Simulation summary

According to DFT-HSE06, NiGeSbO6 in P-31c, trigonal has a calculated band gap of 0.95 eV.

According to DFT-r2SCAN, Sc6Ni2Ga in Immm, orthorhombic has a calculated band gap of 0.00 eV.

At the DFT-HSE06 level, ScAlCO in P6_3mc, hexagonal shows a calculated band gap of 2.17 eV.

According to DFT-HSE06, InHfTaO6 in P-31c has a calculated band gap of 4.63 eV.

According to DFT-HSE06, K3UO2F5 in I4_1/a, tetragonal has a calculated band gap of 5.18 eV.

According to r2SCAN+rVV10, Tc2O3Cl4 in C2/m, monoclinic has a calculated band gap of 0.00 eV.

At the DFT-HSE06 level, Ba6Sb2P in P2_1/c, monoclinic shows a calculated band gap of 0.00 eV.

At the DFT-r2SCAN level, MgNbRuIr in F-43m, cubic shows a calculated band gap of 0.00 eV.

At the r2SCAN+U level, Rb3K2PuO6 in C2/m, monoclinic shows a calculated band gap of 2.46 eV.

According to DFT-HSE06, Rb2PoCl6 in Fm-3m, cubic has a calculated band gap of 3.94 eV.

According to DFT-HSE06, Ba2ZnUO6 in Fm-3m, cubic has a calculated band gap of 3.62 eV.

According to r2SCAN+rVV10, Am2Bi in I4/mmm, tetragonal has a calculated band gap of 0.00 eV.

According to DFT-HSE06, ordered Ba0.5Ca0.5Se in R3m, rhombohedral has a calculated band gap of 2.83 eV.

At the DFT-HSE06 level, Ca4GaBi in C2/c, monoclinic shows a calculated band gap of 0.00 eV.

According to DFT-HSE06, Au2O3 in Fdd2, orthorhombic has a calculated band gap of 2.52 eV.

At the DFT-r2SCAN level, Mg6PdIn in P4/mmm, tetragonal shows a calculated band gap of 0.00 eV.